Computed values

ωB97M-V/SMD//B3LYP-D4 run on acidic Ga–N hydrolysis (cluster: Ga(OH)2(H2O)-NH2, model for: GaN, etchant: aq. H3O⁺), 3 further explicit waters, etchant at 1 mol/L, hydrolysis (remark: this method missed its lab check; the metal has fewer neighbors than in many solids, so may react far more easily than its film; the metal may hold too few waters; ωB97M-V's barriers on metals are below measured ones) finished: maximum Gibbs energy rise from the reactants or any minimum to a later transition state at 25 °C = 41.6 kJ/mol, log₁₀(k_TST/s⁻¹) per bond (25 °C, [etchant] = 1 M) = 5.5
transition-state theory on rev-vdW-DF2//r²SCAN+rVV10 run on bare Ru(0001), reaction Ru(cymene)(chd) → Ru(cymene)* + chd* (Ru(cymene)(chd) = (1,3-cyclohexadiene)(p-cymene)ruthenium), 1.01 nm² cell, gas at 10 Pa (remark: this method missed its lab check on sticking probabilities; a higher saddle may lie on the way; crowded by its periodic images; the adsorbed molecule has a nearly broken bond) finished: activation energy for reaction out of the adsorbed state from the Arrhenius equation at 250 °C = 0.44 eV, log10 of the first-order rate constant for reaction of the adsorbed species, in s⁻¹, at 250 °C = 8.4
r2SCAN meta-GGA run on amorphous oxide with a metal composition of In:Ga:Zn = 5:1:6, Zn atom (bonded to 4 O; 3.75 Å from the defect) at interstitial H (charge +1; as a hydroxyl; nearest metals Zn at 2.5 Å, Zn at 2.6 Å, In at 2.6 Å, In at 2.6 Å and In at 2.8 Å) (remark: such values missed their lab check; a learned potential made the glass) finished: C_Q (e²qQ/h) of ⁶⁷Zn = 13.5 MHz, electric-field-gradient (EFG) asymmetry η = 0.30
r²SCAN+rVV10//rev-vdW-DF2 run on AlF-covered Rh(111), 1.01 nm² cell (remark: not checked against measurements; the slab's lower magnetic state isn't used) finished: mean adsorption energy per adsorbate at 15.9 per nm² (negative values mean binding) = -3.55 eV
LAK on r²SCAN geometries run on amorphous phase of InGaZnO4 (3 K/ps quench), Ga atom (neighbours O at 1.80, 1.84 and 1.91 Å; H at 1.59 Å; nearest metal Ga at 3.02 Å; 1.59 Å from the defect) at an O vacancy holding one H (charge -1; as H on metal; the missing O was bonded to 2 Ga and 2 Zn; nearest metals Zn at 1.3 Å, Zn at 1.6 Å, Ga at 2.3 Å, In at 2.8 Å and Ga at 3.2 Å) (remark: such values missed their lab check; a learned potential made the glass; it may ionize in a larger cell; metals trap two of the electrons, and in HSE06 such forms are almost never as stable as charge +1) finished: ⁷¹Ga quadrupole coupling constant (C_Q) = 20.4 MHz, electric-field-gradient (EFG) asymmetry η = 0.47
r²SCAN+rVV10 run on amorphous-phase Al2SiO5, reaction Si-O + H2O → Si-OH + H-O of one molecule with one Si-O bond, at one 1.61 Å bond picked as typical, with the attacked Si bonded to 4 O, and the leaving O to 2 Si at an angle of 144° to the bond (remark: a learned potential made the glass; other bonds change too) finished: zero-point vibrational energy correction for the pre-reactive complex with respect to the separated molecule and glass = 0.13 eV
RPBE on r²SCAN geometries run on amorphous Ru50Ta50 with one Ta atom replaced by Cu, mean over sites (remark: the same calculation in r2SCAN missed its lab check; a learned potential made the glass; only 2 sites gave a value; sites were chosen for an easy hop of the host's atom) finished: vacancy-mechanism activation energy referenced to Ta self-diffusion, ΔEm − Eb with Eb positive for attraction = -0.29 eV
scalar-relativistic MP2 run on isolated neutral S–V atom pair, lowest electronic state found, relative to the separate atoms (remark: not checked against measurements) finished: pair potential V(r) at r = 1.3 Å = 14.79 eV, pair potential V(r) at r = 1.4 Å = 7.521 eV, pair potential V(r) at r = 1.5 Å = 2.823 eV, pair potential V(r) at r = 1.6 Å = -0.306 eV, pair potential V(r) at r = 1.8 Å = -3.365 eV
r²SCAN ΔSCF run on low quartz (SiO2), S_O-O_i associate, charge -2, atom: S with 1 Si at 1.97 Å, part of the defect (remark: such values missed their lab check, which had only other elements) finished: S 2p XPS chemical shift vs. S on the O site (q = 0) = -4.05 eV, S 2p BE shift due to initial-state effects, relative to the S-on-O defect at q = 0 = -3.88 eV, final-state screening term in ΔEB(S 2p) relative to S_O(q = 0) = -0.17 eV
r²SCAN+rVV10 run on Mg_Ti–V_O pair at a (100)-oriented 180° domain wall of tetragonal BaTiO3, with a and b clamped to SrTiO3, charge 0, defect at (0.5, 0.5, 0.5) and (0.5, 0.5, 0) of the non-polar parent's cell, one defect per 65 Å² of wall (remark: not checked against measurements; the defect partly reverses its neighbours) finished: energy of attraction between the defect and the domain wall (negative if they repel) = 0.028 eV, magnitude of the energy change of the defect from one domain to the other = 0.031 eV
PBEsol + Landauer transport run on (3 1 0) antiphase domain boundary with translation vector 1/2[1 -1 1] in ScAl with the CsCl structure (remark: the same calculation in r2SCAN missed its lab check on pure metals' clean boundaries; without spin, though a magnetic state lies lower) finished: resistance-area product = 2.85 fΩ m², mean reflection coefficient for electrons = 51.9 %, Landauer conductance divided by cross-sectional area = 0.1822 ×10¹⁵ S/m²
optB88-vdW//rev-vdW-DF2 run on the reaction Ir(EtCp)(chd)(g) + 9/2 CH3CH(CH3)OH(g) → Ir(s) + 9/2 CH3C(CH3)O(g) + 13/2 C2H4(g), chd: 1,3-cyclohexadiene (remark: this method missed its lab check, putting depositions too far uphill) finished: reaction energy (electronic) = 3.97 eV, Gibbs reaction energy at 200 °C, all gases at 1 bar each = -1.60 eV, Gibbs reaction energy at 300 °C, all gases at 1 bar each = -2.61 eV, Gibbs reaction energy at 400 °C, all gases at 1 bar each = -3.62 eV